Within DD-r2SCANH, a neutral interstitial Cu atom in InGa6AlN8 (F-43m) (32-atom host supercell) is found to have a theoretical largest energy gap near the Fermi level of 2.344 eV and a theoretical ε(lowest unoccupied) − ε(highest occupied) of 0.000 eV.